Task: estimate the HSE06+D3 result for YBeCCl (Pmmn).
Answer: formation energy -1.05 eV/atom

Q: What does HSE06 give for NaAsTe<sub>2</sub> (C2/c)?
A: The formation energy is -0.41 eV/atom.

Q: What does r²SCAN give for Li<sub>3</sub>CoN<sub>2</sub> (Immm)?
A: The formation energy is -0.33 eV/atom.

Task: estimate the HSE06 result for HgAl2Te4 (I-4).
Answer: formation energy -0.52 eV/atom

Task: estimate the r²SCAN+rVV10 result for Y<sub>2</sub>Ga<sub>3</sub>Ge<sub>3</sub> (Amm2).
Answer: formation energy -0.40 eV/atom

Task: estimate the r²SCAN result for Rb<sub>2</sub>SnO<sub>2</sub> (P2<sub>1</sub>/m).
Answer: formation energy -1.49 eV/atom

Q: What does r²SCAN give for LuRuCH (Pmmm)?
A: The formation energy is -0.36 eV/atom.

Q: What does r²SCAN give for Sr<sub>2</sub>Zn<sub>2</sub>As<sub>3</sub> (C2/m)?
A: The formation energy is -0.95 eV/atom.

Task: estimate the r²SCAN+rVV10 result for TlPbTe2Cl2 (P21/m).
Answer: formation energy -0.83 eV/atom

Task: estimate the r²SCAN result for RhAlSi (Pnma).
Answer: formation energy -0.64 eV/atom

Task: estimate the r²SCAN+rVV10 result for Pb<sub>3</sub>(AsO<sub>4</sub>)<sub>2</sub> (P2<sub>1</sub>/c).
Answer: formation energy -1.50 eV/atom
Measurements on it find a formation enthalpy of -1780.2 kJ/mol (298 K).

Task: estimate the HSE06 result for ordered LiGa<sub>0.5</sub>Al<sub>0.5</sub>Si (P-4m2).
Answer: formation energy -0.24 eV/atom

Task: estimate the r²SCAN result for TcH2 (P63mc).
Answer: formation energy 0.21 eV/atom

Task: estimate the GGA-PBE result for Lu<sub>3</sub>RuH<sub>8</sub> (Pm-3m).
Answer: formation energy -0.39 eV/atom

Task: estimate the r²SCAN+rVV10 result for SnCl<sub>3</sub> (R3).
Answer: formation energy -1.20 eV/atom

Q: What does r²SCAN give for SrPd<sub>2</sub>Ag<sub>3</sub> (P6/mmm)?
A: The formation energy is -0.34 eV/atom.